Computed values

## orthorhombic CGeSi₅Sn in Pmm2, under +6.75% shear between [001] and [010]
DFT-LDA results
density of states within about 0.2 eV of the Fermi energy: 0.088 states/eV per atom

## cubic AgNiSc₂ in Fm3̄m
r2SCAN meta-GGA results
density of states within about 0.2 eV of the Fermi energy: 0.721 states/eV per atom
average v_F: 5.120 10⁵ m/s

## tetragonal Al₃Co₂Mn in P4/mmm
AM05 results
density of states within about 0.2 eV of the Fermi energy: 0.520 states/eV per atom
electron spin polarization in an energy window around E_F: -19.98 %
largest atomic spin magnetic moment: 1.940 Bohr magnetons

## tetragonal Hf₂NiTi in P4mm
HSEsol results
density of states within about 0.2 eV of the Fermi energy: 0.782 states/eV per atom
average v_F: 3.227 10⁵ m/s

## trigonal PtSeTe in P3̄m1, uniaxially strained by -1.5% along [11̄00]
r2SCAN meta-GGA results
density of states within about 0.2 eV of the Fermi energy: 0.354 states/eV per atom

## cubic Al₃Zr in Pm3̄m, pressure: 12 GPa
HISS results
density of states within about 0.2 eV of the Fermi energy: 0.374 states/eV per atom
average v_F: 8.261 10⁵ m/s

## monoclinic Bi₂CaIn₄ in C2/m
HSEsol+SOC results
density of states within about 0.2 eV of the Fermi energy: 0.439 states/eV per atom

## cubic Re₄ScTi in F4̄3m
DFT (PBEsol) results
density of states within about 0.2 eV of the Fermi energy: 0.986 states/eV per atom
shear modulus (VRH average): 66.34 GPa
Hill Young's modulus E_H: 183.2 GPa
stiffness matrix element C11: 311.0 GPa
stiffness matrix element C12: 228.6 GPa
stiffness matrix element C44: 91.31 GPa